Within r2SCAN on HSE06 geometries, a carbon-on-oxygen substitution adjacent to an oxygen monovacancy in HZO (Pc) (polar orthorhombic phase, Hf and Zr in alternate (001) planes, charge +1, spin 1/2, on the O site with 2 Hf and 2 Zr at a mean 2.19 Å and the O site with 2 Hf and 2 Zr at a mean 2.19 Å, about C1 symmetry, nucleus: Zr with 6 O at 2.06 to 2.28 Å and 1 C at 2.32 Å, 2.32 Å from the atom with the most spin) (remark: this charge is never the stable one) is found to have a C<sub>Q</sub>(⁹¹Zr) of -14.4 MHz and a Voronoi spin population of the atom of 0.050 electrons.
A chlorine-on-oxygen substitution adjacent to an oxygen monovacancy in m-zirconia (charge -2, spin 1/2, on the O site with 4 Zr at a mean 2.21 Å and the O site with 3 Zr at a mean 2.09 Å, about C1 symmetry, nucleus: Zr with 6 O at 2.10 to 2.30 Å, with the most spin) was studied in PBEsol on HSE06 geometries (remark: not checked against measurements), where its C<sub>Q</sub>(⁹¹Zr) equals -30.8 MHz.